When B2 MgLi in Pm-3m is calculated with optB88-vdW, the DOS near E_F (about ±0.2 eV) is 0.414 states/eV per atom, the average v_F is 9.271 10⁵ m/s, the G_Hill is 19.74 GPa, the polycrystalline shear wave velocity is 3.920 km/s and the Debye temperature Θ_D from the average sound velocity is 474.6 K.

We ran PBE+U on RuOS in Cmmm and found that its DOS near E_F (about ±0.2 eV) is 0.682 states/eV per atom.

When zirconium nickel silicide (ZrNiSi2) in Pmn2_1 is calculated with PBEsol, the DOS near E_F (about ±0.2 eV) is 0.284 states/eV per atom.

We ran BLYP on NbOsCo3Cu3 in P-4m2 and found that its DOS near E_F (about ±0.2 eV) is 1.085 states/eV per atom, its spin polarization ratio near the Fermi energy is -17.64 % and its largest on-site spin moment is 0.872 μ_B.

When VHfCN in I-4m2 is calculated with PBEsol, the DOS near E_F (about ±0.2 eV) is 0.437 states/eV per atom.

We ran AM05 on Sr2RuTaO6 in P4/mmm and found that its DOS near E_F (about ±0.2 eV) is 0.298 states/eV per atom, its spin polarization ratio near the Fermi energy is -24.61 % and its largest on-site spin moment is 0.713 μ_B.

When titanium aluminum nitride (Ti3AlN4) in R-3m is calculated with PBEsol, the DOS near E_F (about ±0.2 eV) is 0.367 states/eV per atom, the G_Hill is 197.1 GPa, the Hill-averaged Young's modulus is 481.0 GPa, the C11 is 543.6 GPa, the C12 is 147.6 GPa and the C13 is 161.8 GPa.

We ran r2SCAN on ThCr2Si2-type BaRh2As2 (under uniaxial strain of +2% in the [100] direction) and found that its DOS near E_F (about ±0.2 eV) is 0.709 states/eV per atom, its strain-induced change in total energy is 3.134 meV atom⁻¹ and its applied uniaxial stress (σ > 0 for tension) is 2.241 GPa.